First-principles data

Rh2Ta in Cmcm, no. 63; HSE06 hybrid DFT; electronic DOS in a window of about ±0.2 eV centered on the Fermi energy: 0.461 states/eV per atom